Computed values

α-cristobalite SiO2(101) surface with 4.9 Si-CH3 groups per nm², O atom (in CO; bonded to C) of reacted CO (turned into C2H3O (with CH3 from the slab, on Si)), surface concentration Γ = 0.61 nm⁻²
functional: r2SCAN ΔSCF on r2SCAN+rVV10 geometries
remark: its lab check passed, but had no case like this; other products may be lower
O 1s binding energy (referenced to the vacuum level of the adsorbate-free surface, calibrated to one measured line): 536.82 eV
O 1s CLS relative to the substrate component: 0.00 eV
initial-state O 1s chemical shift referenced to the substrate signal: 0.20 eV
final-state contribution to the O 1s core-level shift relative to the substrate peak: -0.20 eV

AlClI3(ads) on CoAl(110) with Al/Co termination
functional: optB88-vdW//rev-vdW-DF2
remark: the same calculation in rev-vdW-DF2 missed its lab check; some starts fell apart, so it may be short-lived
formation energy w.r.t. Al(s) + HCl(g) + HI(g) + H2(g): -6.95 eV

amorphous indium-zinc oxide (1:3 In:Zn), O atom (bonded to 4 Zn at 1.93 to 2.04 Å), quenched structure 4, no defects
functional: LAK on r2SCAN geometries
remark: such values missed their lab check; a learned potential made the glass; the sign means little, as η is near 1
C_Q (e²qQ/h) of ¹⁷O: 1.43 MHz

a-InGaZnO4 (cooling rate 270 K/ps), O atom (bonded to 1 In, 1 Ga and 1 Zn; 3.62 Å from the defect) at an O vacancy holding two H (charge 0; as two H on metals; the missing O was bonded to 3 Zn; nearest metals Zn at 1.6 Å, Zn at 2.1 Å, Zn at 2.3 Å, Zn at 3.1 Å and In at 3.7 Å)
functional: r2SCAN
remark: not checked against measurements; a learned potential made the glass; with the core hole its sign may differ
initial-state O 1s core-level binding energy shift relative to the O average in the defect-free film: 0.41 eV
initial-state contribution to the O 1s binding energy shift, referenced to the same atom with no defect present: -0.10 eV

conversion of the SiCl3OC(CH3)(CHC(CH3)(O)) adsorbate to acetylacetonate and SiCl3 adspecies at the Si-terminated (011) surface of the MnP-type phase of RhSi (unit cell with b < a < c), acac: acetylacetonate
functional: rev-vdW-DF2
length of the breaking O-Si bond in the transition state: 1.75 Å
magnitude of the TS imaginary frequency with the slab atoms held fixed: 115 cm⁻¹
Bader charge on the adsorbate in the transition state (net): -0.97 e
ΔZPE‡ (forward): -0.09 eV

the gas-phase dissociative ionization e⁻ + SiMe(NC4H8) → SiMe + NC4H8⁺ (rearranged) + 2 e⁻, ligand: pyrrolidino
functional: PBE0-D3(BJ)//ωB97X-D3(BJ)
remark: not checked against measurements
thermodynamic threshold (T = 0 K): 9.12 eV

the gas-phase reaction TaCl4(NEtMe) → TaCl4 + NEtMe
functional: a collision-limit estimate on PBE0-D3(BJ)
remark: not checked against measurements
common logarithm of an upper bound on the high-pressure-limit rate constant in s⁻¹ at 200 °C: -13.2
common logarithm of an upper bound on the high-pressure-limit rate constant in s⁻¹ at 300 °C: -7.5
common logarithm of an upper bound on the high-pressure-limit rate constant in s⁻¹ at 400 °C: -3.5

perovskite-phase SrHfO3, pseudomorphic (001) layer, in-plane strain εxx = εyy = -1%, P21/m, pseudocubic axes b ≥ a, one domain, constant-strain conditions at 0 K
functional: PBEsol
remark: not checked against measurements
smallest principal static dielectric constant εs,min: 24.9
second-largest eigenvalue of the total (electronic + ionic) dielectric tensor: 28.0
ε_static (largest eigenvalue): 32.0